Within DFT (r2SCAN), Ta on Hf's site in monoclinic HfO2 (P21/c) (net spin 1 μB at charge 0 and 2 μB at charge -1) (remark: such barriers missed their lab check, and real ones can be far lower) is found to have a classical capture barrier from the configuration-coordinate curves (electron capture at charge 0) of 0.06 eV.